Calculations on a neutral Al vacancy in TiAuAl2 (space group P4/mmm, #123) (periodic cell with 32 atoms) with optB88-vdW yield a DOS near EF (about ±0.4 eV) of 0.554 states/eV per atom.
With HSEsol, we obtain for HfZrCu6 (space group Pmm2) a DOS near EF (about ±0.4 eV) of 0.397 states/eV per atom.
Calculations on a neutral In vacancy (9-fold site) in RhIn5 (space group I4/mcm, #140) (periodic cell with 24 atoms) with GGA-PBEsol yield a DOS near EF (about ±0.4 eV) of 0.397 states/eV per atom.
With r2SCAN+D3(BJ)-ATM, we obtain for Ta12VMo11C4N12 (space group I4mm) a DOS near EF (about ±0.4 eV) of 0.413 states/eV per atom.
With r²SCAN, we obtain for Ta2NbWCo2 (space group Fmm2, #42) a DOS near EF (about ±0.4 eV) of 0.849 states/eV per atom.
Calculations on an Al-on-Ge substitution in VMo4GeSi2 (space group C2/c, #15) (on 1 of 4 sublattice sites) with DFT-LDA yield a DOS near EF (about ±0.4 eV) of 0.605 states/eV per atom.
With GGA-PBEsol, we obtain for a neutral Co vacancy (site 2 of 2) in Fe6Co4PdNi (space group P2/m, #10) (periodic cell with 24 atoms) a DOS near EF (about ±0.4 eV) of 0.944 states/eV per atom, a spin polarization near the Fermi level of -64.68 %, a net spin magnetisation per cell of 47.18 μB and a largest on-site spin moment of 2.837 μB.
Calculations on a Lu-on-La substitution in SrLaAuIn (space group F-43m, #216) (on 1 of 8 sublattice sites) with r2SCAN+SOC yield a DOS near EF (about ±0.4 eV) of 0.620 states/eV per atom.
With GGA-PBEsol, we obtain for BaSr3Au8Al4Sn4 (space group I4mm, #107) (remark: doubtful) a DOS near EF (about ±0.4 eV) of 0.424 states/eV per atom.
Calculations on InAu7Ge2 (space group I4/mmm, #139) with SOGGA yield a DOS near EF (about ±0.4 eV) of 0.357 states/eV per atom.
Calculations on a Bi-on-Mg substitution in Mg2Sc3MnS8 (space group R-3m, #166) (on 1 of 4 sublattice sites) with r2SCAN+rVV10 yield a DOS near EF (about ±0.4 eV) of 0.129 states/eV per atom, a spin polarization near the Fermi level of 97.06 %, a net spin magnetisation per cell of 9 μB and a largest on-site spin moment of 4.359 μB.
With r²SCAN, we obtain for a neutral Ga vacancy in Fe3Ni4Ga (space group I4/mmm, #139) (periodic cell with 32 atoms) a DOS near EF (about ±0.4 eV) of 0.590 states/eV per atom, a spin polarization near the Fermi level of -47.43 %, a net spin magnetisation per cell of 44.79 μB and a largest on-site spin moment of 3.072 μB.
With HSE03, we obtain for a Sb-on-Te substitution (site 3 of 3) in ZrMoSeTe3 (space group P3m1, #156) (on 1 of 12 sublattice sites) a DOS near EF (about ±0.4 eV) of 0.335 states/eV per atom.
With r²SCAN, we obtain for MoNi9Al2 (space group P4/mmm, #123) (remark: doubtful: the average over energy may be far from the value at the Fermi level itself, and can even change the other way) a DOS near EF (about ±0.4 eV) of 0.649 states/eV per atom.
Calculations on Ba5In2Sn (space group Fmmm, #69) with GGA-PBEsol yield a DOS near EF (about ±0.4 eV) of 1.083 states/eV per atom.
With HISS, we obtain for a neutral In vacancy in Ti6In2N (space group P-3m1) (27-atom cell) a DOS near EF (about ±0.4 eV) of 0.757 states/eV per atom.